Compound & Case & Functional & Remark & E$_{seg}$,min (from a bulk Ir substitutional site, negative if bound) [eV] \\
\hline
O at the Σ5 (001) twist grain boundary in fcc Ir & one solute atom per 0.74 nm² & RPBE & the same calculation in r2SCAN missed its lab check & -1.33 \\